{"formula": "SiH4 adsorbed on Ru(10-11)", "xc": "detailed balance with unit sticking on optB88-vdW//rev-vdW-DF2", "remark": "the same calculation in rev-vdW-DF2 missed its lab check on binding energies; some starts fell apart, so it may be short-lived", "base-10 logarithm of the desorption rate constant in s⁻¹ at 200 °C": -7.7, "base-10 logarithm of the desorption rate constant in s⁻¹ at 300 °C": -3.8, "base-10 logarithm of the desorption rate constant in s⁻¹ at 400 °C": -1.1}
{"formula": "amorphous HfO2 on an amorphous SiO2 substrate", "case": "O atom (bonded to 2 Si at 1.62 to 1.69 Å and 1 Hf at 2.40 Å; 2.5 Å from the defect's centre; 0.8 Å into the amorphous SiO2 from the interface) at an O vacancy with added F (charge +1; 0.1 Å into the amorphous HfO2 from the interface) in a stack", "xc": "HSE06 ΔSCF", "remark": "atoms' shifts narrowly missed their lab check; one small model of the interface", "ΔBE (O 1s, same atom, with defect minus without) [eV]": 0.75}